Calculated properties

We ran r²SCAN on diffusion of Cl atoms along the Σ5 (310) symmetric tilt grain boundary ([001] tilt axis) in bcc Mo (remark: this method missed its lab check) and found that its migration barrier of the Cl interstitial or interstitialcy (along [001]) is 1.02 eV and its migration barrier of the Cl interstitial or interstitialcy (along [1-30]) is 1.02 eV.